Within rev-vdW-DF2, a P adatom on bare InAs(110) (remark: the same calculation in r2SCAN+rVV10 missed its lab check on barriers; the adatom is metastable, as it's lower once it enters or rearranges the surface; it may sink or react before it hops) is found to have a hopping diffusion barrier in the second easiest direction of 1.068 eV. Within HISS, Al on Si's site next to a vacancy of N in β-Si3N4 (space group P63/m) (on the N site with 3 Si neighbours at a mean 1.73 Å, net spin 1 μB at charge +1 and 0 μB at charge 0) (remark: one charge is never the lowest (negative U); such values missed their lab check) is found to have a relaxation energy (charge +1, from the geometry of charge 0) of 1.51 eV, a Huang Rhys factor (charge +1, from the geometry of charge 0) of 44, an effective phonon energy (charge +1, along the +1/0 configuration coordinate) of 31 meV, a relaxation energy (charge 0, from the geometry of charge +1) of 1.88 eV, a Huang Rhys factor (charge 0, from the geometry of charge +1) of 41 and an effective phonon energy (charge 0, along the +1/0 configuration coordinate) of 43 meV. the gas-phase reaction MoOCl4 + Si(OOH)(OSiH3)3 → Mo(OOSi(OSiH3)3)(OH)Cl4 (second reactant: a molecular model of a hydroperoxide; surface modeled: silica) was studied in PBE0-D3(BJ)//ωB97X-D3(BJ) (remark: not checked against measurements; the new group bends back onto the metal, which a surface may not allow), where its reaction enthalpy at 298 K equals 27.2 kJ/mol. Within harmonic transition-state theory on rev-vdW-DF2, the reaction Ru(CH3)Cp(CO)2* → Ru(cyclo[CCHCHCHCH])(CH3)(CO)2* + H* on Ru(0001) precovered with 7.5 CO per nm² (A = 1.59 nm²) (remark: this method missed its lab check on clean surfaces' barriers; may be too fast, as any rise to the separated fragments isn't counted) is found to have a log10 of the forward rate constant in s⁻¹ (200 °C) of 7.7, a log10 of the forward rate constant in s⁻¹ (300 °C) of 8.6, a log10 of the forward rate constant in s⁻¹ (400 °C) of 9.2 and a log10 of the reaction probability per collision from the gas (300 °C, if the layer doesn't block it) of 0.0. the reaction TaH2(NH3)Cp2* → TaH2(NH2)Cp2* + H* on N-terminated ε-TaN(10-11) was studied in r2SCAN+rVV10//rev-vdW-DF2 (remark: the same calculation in rev-vdW-DF2 missed its lab check; an adsorbate's ring lies on the surface, and has nearly left its metal; the saddle is mainly another motion than the bond's breaking), where its activation barrier from the adsorbed reactant equals 1.61 eV. Within HSE, the nitrogen-tantalum pair (N<sub>O</sub>–Ta<sub>Hf</sub>) in o-hafnium(IV) oxide (space group Pca2<sub>1</sub>, orthorhombic) (lowest-energy structure taken separately for each charge) (remark: the supercell may bias an open shell's anisotropy; not checked against measurements) is found to have a slope of the formation energy with tensile biaxial strain in the (001) plane (charge -1, Fermi level at the valence band top) of -8 meV/% and a slope of the formation energy with tensile strain under uniaxial stress along [100] (charge -1, Fermi level at the valence band top) of 28 meV/%. Within harmonic transition-state theory on optB88-vdW//rev-vdW-DF2, the reaction [CH3][N]1[SiH]2[N]([CH3])[C]12[CH3]* → [CH3][N]1[Si]2[N]([CH3])[C]12[CH3]* + H* on Ni(111) (remark: the same calculation in rev-vdW-DF2 missed its lab check on barriers; it probably has a faster way to split) is found to have a log10 of the backward rate constant in s⁻¹ (300 °C, per site at unit coverages) of 10.3 and a log10 of the reaction probability per collision from the gas (300 °C) of 0.0. Within B3LYP-D4/C-PCM with 12 explicit outer waters, the Mn(SO<sub>4</sub>)<sub>2</sub>(H<sub>2</sub>O)<sub>4</sub>²⁻ ion in water solution (octahedral, sextet, ligand bound by 2 sulfuryl O; ligand, in any protonation state: sulfate) is found to have a mean bond length from Mn to the ligand's sulfuryl O of 2.155 Å, a mean bond length from Mn to water of 2.252 Å, a number of hydrogen bonds donated to the outer waters of 5 and a number of hydrogen bonds accepted from the outer waters of 12. Vacancy-mediated antimony diffusion in cubic nickel monoaluminide (NiAl) (space group Pm-3m, cubic) (substitutional on the Al site, paired with an Al vacancy, chemical potentials limited by the elemental phases or spontaneous vacancy formation, competing compounds neglected) was studied in RPBE on r2SCAN geometries (remark: the same calculation in r2SCAN missed its lab check; an upper bound; diffusion in real samples may be far faster), where its activation energy of diffusion with equilibrium vacancies (Ni-rich) equals 2.18 eV and its activation energy of diffusion with equilibrium vacancies (Al-rich) equals 3.22 eV. Within r2SCAN ΔSCF on r2SCAN+rVV10 geometries, an O atom (in C4H13HfN2O; bonded to H and Hf; accepting an H bond from O) of the adsorbed product of the step O-Hf(NMe2)3* + H2O → O-Hf(NMe2)2(OH)* + HNMe2 (earlier: Hf(NMe2)4 binds at O-H and loses NMe2 as HNMe2) on amorphous InGaZnO4 with 6.9 OH per nm² (coverage 0.86 per nm²) (remark: not checked against measurements; one small patch, and a learned potential made the glass; the surface is metastable, as it has a lower form; the product may have lower forms) is found to have a core-level O 1s binding-energy shift (relative to O bonded to 2 H in gaseous H2O) of -3.77 eV, an initial-state part of the O 1s shift (relative to O bonded to 2 H in gaseous H2O) of -0.58 eV and a final-state (screening) part of the O 1s shift (relative to O bonded to 2 H in gaseous H2O) of -3.19 eV. the C interstitial near the SiO<sub>2</sub>/4H-SiC(11-20) interface (6.3 Å into 4H-SiC from interface 2, bonded to 1 C + 2 Si at charge +2 and to 1 C + 3 Si at charge -2) was studied in r²SCAN (remark: one site in one model; the same calculation in HSE06 missed its lab check), where its effective correlation energy U (charge +1) equals 0.60 eV, its effective correlation energy U (charge 0) equals 0.85 eV and its effective correlation energy U (charge -1) equals 0.34 eV. one F atom on free-standing graphene with a divacancy whose 4 rim atoms each carry one H (at the landing position) was studied in RPBE-D3(0) on r2SCAN+rVV10 geometries, where its net spin moment equals 1 μB. the reaction MoO2(acac)2* → MoO(acac)2* + O* on Mo(321) precovered with 7.8 O per nm² (1.67 nm² cell, acac: acetylacetonate) was studied in harmonic transition-state theory on optB88-vdW//rev-vdW-DF2 (remark: the same calculation in rev-vdW-DF2 missed its lab check on clean surfaces' barriers; the barrier may be far too high, as the top wasn't joined to the reactant; no saddle, as the path falls straight to the products; may be too fast, as any rise to the separated fragments isn't counted), where its log10 of the forward rate constant in s⁻¹ (200 °C) equals 4.7, its log10 of the forward rate constant in s⁻¹ (300 °C) equals 5.8, its log10 of the forward rate constant in s⁻¹ (400 °C) equals 6.5 and its log10 of the reaction probability per collision from the gas (300 °C, if the layer doesn't block it) equals 0.0. The reaction CH3* + H* → CH4(g) (recombinative desorption) at two bonded surface atoms (In-CH3 and P-H) on InP (110) surface, otherwise clean (surface supercell of 1.47 nm²) was studied in transition-state theory on r2SCAN+rVV10 (remark: this method missed its lab check on barriers; a higher saddle may lie on the way), where its log10 of the rate constant of crossing the barrier in s⁻¹ (400 °C) equals 0.4, its log10 of the rate constant of crossing the barrier in s⁻¹ (550 °C) equals 2.7 and its log10 of the rate constant of crossing the barrier in s⁻¹ (700 °C) equals 4.3. Within r²SCAN, an O atom (bonded to 1 In and 2 Ga; 3.56 Å from the defect) at interstitial H (charge -1; as a hydroxyl; nearest metals Ga at 2.4 Å, In at 2.7 Å, In at 2.8 Å, Ga at 3.0 Å and Ga at 3.1 Å) in In-Ga-O in the amorphous phase (In:Ga at. ratio 1:1) (remark: such values missed their lab check; a learned potential made the glass; it may ionize in a larger cell; metals trap two of the electrons, and in HSE06 such forms are almost never as stable as charge +1) is found to have a quadrupole coupling C_Q of ¹⁷O of 4.52 MHz and a field-gradient asymmetry η of 0.28. Within r2SCAN ΔSCF on HSE06 geometries, an O atom (bonded to 4 Hf at 2.08 to 2.29 Å; 2.5 Å from the defect's centre; 2.5 Å into the monoclinic HfO2 from the interface) at an O vacancy (charge 0; 3.4 Å into the monoclinic HfO2 from the interface) in a stack of amorphous SiO<sub>2</sub> with a monoclinic HfO<sub>2</sub>(001) overlayer (remark: atoms' shifts narrowly missed their lab check; one small model of the interface) is found to have a core-level O 1s binding-energy shift (relative to the same atom without the defect) of 0.07 eV.